## TiAl2 (space group I4/mmm), neutral Ti-on-Al antisite, 27-atom cell
rSCAN results
electronic density of states near the Fermi level (within about 0.4 eV): 0.586 states/eV per atom

## hexagonal Cr2N, Mn replacing Cr (MnCr), 1 in every 18 substituted
AM05 results
remark: doubtful: the result may owe much to the strain of another method's geometry
electronic density of states near the Fermi level (within about 0.4 eV): 1.137 states/eV per atom
spin polarisation of the electronic states near the Fermi level: 2.66 %
total spin moment per cell: 6.286 Bohr magnetons
maximum site-projected spin moment: 2.740 Bohr magnetons

## La2Ni4GaSi3 (space group P-4m2), neutral Ga-on-Si antisite defect (GaSi) (4-fold site), 30-atom supercell
TM results
electronic density of states near the Fermi level (within about 0.4 eV): 0.740 states/eV per atom

## Be12Au (space group I4/mmm), In replacing Au (InAu), 1 in every 4 substituted
hybrid DFT (HSE06) results
electronic density of states near the Fermi level (within about 0.4 eV): 0.206 states/eV per atom

## Ba3InSb2O9 (space group P-3m1), neutral O vacancy (next to 1 In and 1 Sb), 45-atom cell
hybrid DFT (HSE06) results
electronic density of states near the Fermi level (within about 0.4 eV): 0.058 states/eV per atom

## Zr2TiPdTe8 (space group Pm)
hybrid DFT (HSE06) results
electronic density of states near the Fermi level (within about 0.4 eV): 0.304 states/eV per atom

## TaMoW2Se8 (space group Pmm2)
rev-vdW-DF2 results
electronic density of states near the Fermi level (within about 0.4 eV): 0.319 states/eV per atom
enthalpy of mixing ΔH_mix from the Pmm2 end members TaW3Se8 and TaMo3Se8: -0.753 meV atom⁻¹

## La8As5S3 (space group R-3m), neutral La interstitial (La_i), 32-atom supercell
optB88-vdW results
electronic density of states near the Fermi level (within about 0.4 eV): 0.390 states/eV per atom